DFT results

Crystal, Case, Method, Remark, Bond length d(O-Si) [Å], Substrate–adsorbate bond distance d(O–C) [Å]
a-SiO2 with F coverage of 4.1 nm⁻², "surface O atom (bonded to Si, and to C of the adsorbate; 1.1 Å below the adsorbate-free surface's top heavy atom) beside reacted MeCHO (inserted into a surface Si-O bond), adsorbed at an areal density of 0.69/nm²", r2SCAN+rVV10, "one small patch, and a learned potential made the glass; the surface is metastable, as it has a lower form; other products may be lower", 1.60, 1.41